Simulation summary

| formula | symmetry | case | theory | result |
|---|---|---|---|---|
| Se5 Te3 W4 | Cm, No. 8 | +3.6% axial strain in the [010] direction | LDA | hole effective mass m_h* harmonically averaged over directions 0.868 m₀ |
| MgIn2S3 | P-3m1 | - | HSE06 | enthalpy of formation -0.74 eV atom⁻¹ |